At the ωB97X-D3(BJ) level, gaseous P(OH)(OiPr)2⁻ (doublet, in loosely held pieces, anion of: hydroxydiisopropoxyphosphine) shows a Hirshfeld charge on P of -0.06 e and a Hirshfeld Nα − Nβ for the P atom of 0.69.